{"compound": "RuIrCuAl(110)", "space_group": "P4mm, No. 99", "system": "10.1 Å thick film", "method": "hybrid DFT (HSE06)", "E_vac − EF [eV]": 4.90}
{"compound": "Hf4VN4(110)", "space_group": "I4/m, No. 87", "system": "19.5 Å thick film", "method": "r2SCAN+SOC", "E_vac − EF [eV]": 2.85}
{"compound": "Ti3Nb3GeSi2(10-10)", "space_group": "P-62m, No. 189", "system": "17.7 Å thick film", "method": "rev-vdW-DF2", "E_vac − EF [eV]": 4.33}
{"compound": "Mg3Pd3Ga2(001)", "space_group": "Cmcm, No. 63", "system": "19.6 Å thick film", "method": "HSE03", "E_vac − EF [eV]": 4.33}